Simulation summary

Q: What does HSE06 give for LiBaSb [P6_3/mmc, No. 194]?
A: The calculated VBM–CBM gap is 1.3 eV.